crystal; symmetry; case; method; remark; result; observed
Cd3Zn2SSe4; R3m; (11-20) surface, 4.1 Å film; optPBE-vdW; -; conduction band minimum below the vacuum level 4.00 eV; -
LaNiAgSi2; P4/nmm; (100) surface, 4.2 Å film; HSE; doubtful; D(E) averaged from about 0.2 eV below to about 0.2 eV above EF 0.341 states/eV per atom; -
(100)-oriented Gd2S3-type Sc2O3 surface; Pnma; film 5.6 angstroms in thickness; HSE; -; conduction band minimum below the vacuum level 2.54 eV; -
SrAgVTe3; P21/m; neutral V-on-Te antisite (next to 1 Ag and 2 V), 24-atom cell; r²SCAN; -; "D(E) averaged from about 0.4 eV below to about 0.4 eV above EF 0.338 states/eV per atom; spin polarization near EF 89.50 %; total spin moment ms of the cell 13 μ_B; largest on-site spin moment 2.733 μ_B"; -
calcium palladium silver antimonide (Ca2Pd4AgSb3); P-4m2; neutral antisite Pd on the Sb sublattice (PdSb) (4-fold site), 30-site supercell; r²SCAN; -; D(E) averaged from about 0.4 eV below to about 0.4 eV above EF 0.457 states/eV per atom; -
MgCdS2; Pmc21; (110) surface, 14.1 Å film; r2SCAN+rVV10; -; conduction band minimum below the vacuum level 3.78 eV; -
Ra2SH2; I4/mmm; -; r²SCAN; -; average volume per atom 25.2 Å^3/atom; -
TaPt3S4Se4; P3m1; I substituting for S (site 4 of 4), 1 in 12; HSE06+D3(BJ); -; D(E) averaged from about 0.4 eV below to about 0.4 eV above EF 0.151 states/eV per atom; -
scheelite-type YTaO4; -; -; GGA-PBEsol; -; "photon energy at which the absorption coefficient reaches 10 μm⁻¹ 4.765 eV; reflectance R at λ = 589 nm 15.68 %; index of refraction at 589 nm 2.311; k (589 nm) 0.000; index of refraction at 193 nm 2.654; k (193 nm) 0.911"; -
barium titanium oxide (BaTiO3); P21/m; (001) surface, film 12.6 angstroms in thickness; HISS; -; conduction band minimum below the vacuum level 0.89 eV; BaTiO3 (phase not stated): electron affinity = 3.82 eV (conduction band minimum relative to vacuum)
(100)-oriented Ag2HgSiSe4 surface; I-42m; film 14.6 angstroms in thickness; r²SCAN; -; conduction band minimum below the vacuum level 5.32 eV; -
Cu2SiTe3; Cc; -; DFT-LDA; -; theoretical band gap Eg 0.18 eV; -
(001)-oriented LiScSi2O6 clinopyroxene surface; C2/c; film 5.0 angstroms in thickness; GGA-PBEsol; -; E_vac − E_VBM 6.24 eV; -
YRu4Sn6 intermetallic; I-42m; Bi-for-Sn substitution (BiSn) (site 1 of 2), substitution level 1/18; r²SCAN; -; D(E) averaged from about 0.4 eV below to about 0.4 eV above EF 0.500 states/eV per atom; -
silver chromium telluride (AgCrTe2); R-3m; (11-20) surface, film 7.9 angstroms in thickness; DFT-LDA; -; "spin polarization near EF 72.60 %; largest on-site spin moment 3.730 μ_B"; -
Zr3GeO8; I-42m; Re substituting for Zr (4-fold site), 16.7% Re; r2SCAN+D3(BJ)-ATM; -; total spin moment ms of the cell 3 μ_B; -